DFT results

P-type carriers in Sr2PdF6 (Cmce) was studied in HSE06+SOC (remark: The holes are so heavy that they may hop rather than move in bands, which the calculation assumes), where its Seebeck coefficient at 300 K (doping 1e+18 per cm³) equals 793 μV/K, its Seebeck coefficient at 300 K (doping 1e+19 per cm³) equals 595 μV/K, its Seebeck coefficient at 300 K (doping 1e+20 per cm³) equals 396 μV/K and its Seebeck coefficient at 300 K (doping 1e+21 per cm³) equals 196 μV/K.
SrNi2O4 (P21/m) was studied in r2SCAN+U (remark: without LO-TO splitting), where its top optical phonon equals 666 cm⁻¹.
Within r2SCAN meta-GGA, SrCaZnAsP (Cmc21) (at 600 kelvin) is found to have a lattice thermal conductivity within one 100 nm grain (a) of 1.6 W/(m K), a lattice thermal conductivity within one 100 nm grain (b) of 0.85 W/(m K) and a lattice thermal conductivity within one 100 nm grain (c) of 1.0 W/(m K).
TaNiTe5 (Cmcm) was studied in r2SCAN+rVV10, where its highest phonon frequency equals 232 cm-1, its mean phonon frequency equals 128 cm-1, its Debye temperature of the mean phonon frequency equals 245 K, its widest phonon gap equals 13 cm-1, its zero point energy equals 23.8 meV/atom and its isochoric specific heat at 298 K equals 0.192 J/(g K).
Within r2SCAN meta-GGA, SrCa2S3 (Immm) is found to have a mean on site force constant (Sr) of 101 N/m, a mean on site force constant (Ca) of 80 N/m and a mean on site force constant (S) of 88 N/m.
VRhSn (F-43m) was studied in r2SCAN meta-GGA, where its strongest infrared line equals 227 cm-1, its strongest infrared line's intensity equals 1692 km/mol, its total infrared intensity equals 2265 km/mol and its highest polar longitudinal frequency equals 270 cm-1.
Within r2SCAN meta-GGA, anti-ThCr2Si2-type La2BiO2 (remark: has imaginary modes; without LO-TO splitting) is found to have a top optical phonon of 431 cm⁻¹.
LiNbO3-type MnSnO3 (at 600 kelvin) was studied in r2SCAN+U, where its lattice thermal conductivity (a) equals 5.2 W/(m K), its lattice thermal conductivity (b) equals 5.2 W/(m K) and its lattice thermal conductivity (c) equals 5.3 W/(m K).